Computed values

At the DFT-HSE06 level, Ni2Si (Pnma) (+2% uniaxial strain along [010]) shows a calculated band gap of 0.00 eV. When unstrained Ni2Si (Pnma) is measured, the band gap is 0 eV (metallic, no gap).
According to DD-RSH-CAM, TiMg2SiN4 (Pmn2_1) (+1% biaxial strain in the (001) plane) has a calculated band gap of 4.68 eV.